Computed values

Crystal	System	Theory	Remark	Shortest bond length Br-Cu (to the surface) [Å]	Longest bond length Br-Cu (to the surface) [Å]	Height above the adsorbate-free surface's top heavy atom [Å]
clean (111) surface of copper	Br atom (bonded to 3 Cu of the surface; one of 2 alike) of reacted SnBr4 (split into Br2Sn (on Cu) and 2 × Br (on Cu)), coverage 1.14 per nm²	r²SCAN+rVV10	other products may be lower	2.49	2.55	2.1